{"compound": "Ni5Al3", "space_group": "Cmmm", "system": "0.2 at.% excess Ni, with the a axis shorter than b", "method": "RPBE + transition-state theory with r2SCAN vibrations", "remark": "the same calculation in r2SCAN missed its lab check on diffusion in compounds; a lower path may exist", "activation energy for net-transport (not tracer) diffusion of Ni along the b axis at 300 °C [eV]": 2.29, "log10 of the mass-transport (non-tracer) diffusion coefficient of Ni along the b axis in cm²/s at 100 °C": -31.8, "log10 of the mass-transport (non-tracer) diffusion coefficient of Ni along the b axis in cm²/s at 300 °C": -21.0, "log10 of the mass-transport (non-tracer) diffusion coefficient of Ni along the b axis in cm²/s at 400 °C": -18.0}
{"compound": "Al₃Ni", "space_group": "Pnma", "system": "stoichiometric crystal", "method": "RPBE + transition-state theory with r2SCAN vibrations", "remark": "the same calculation in r2SCAN missed its lab check on diffusion in compounds; leaves out a mechanism that could be faster; a lower path may exist", "-d ln D/d(1/kBT) at 300 °C, D being the net-transport (not tracer) diffusivity of Ni along a [eV]": 2.33, "log10 D_Ni (cm²/s) at 100 °C, ∥ a, net transport, not tracer": -31.9, "log10 D_Ni (cm²/s) at 300 °C, ∥ a, net transport, not tracer": -20.9, "log10 D_Ni (cm²/s) at 400 °C, ∥ a, net transport, not tracer": -17.9}